| crystal | symmetry | system | theory | remark | result |
|---|---|---|---|---|---|
| α-Al2O3 | R-3c | Zn migration by the interstitial mechanism, path: the lowest for long-range travel, charge +2 | PBEsol | a rival form or path lies close; not checked against measurements | lowest eigenvalue of the saddle-point elastic dipole tensor relative to the orientation-averaged ground state (positive for lattice expansion) 0.5 eV; middle eigenvalue of ΔP = P_saddle − ⟨P_ground state⟩, with ⟨ ⟩ the average over orientations (positive for lattice expansion) 8.5 eV; largest principal value of the saddle-point elastic dipole tensor relative to the orientationally averaged ground-state dipole tensor (positive for lattice expansion) 30.6 eV |
| aqueous reaction HF + [Si(OH)3(OGa(OH)3)]⁻ → Si(OH)4 + [GaF(OH)3]⁻ | - | in pure water, 1 M undissociated molecules, continuum solvation only | r²SCAN-D4/SMD//B3LYP-D4 | checked against only a few measurements; the continuum hydrates HF too weakly; continuum solvation is poor at so high a charge | free-energy change ΔG from reactants to products at 25 °C -33.3 kJ mol⁻¹ |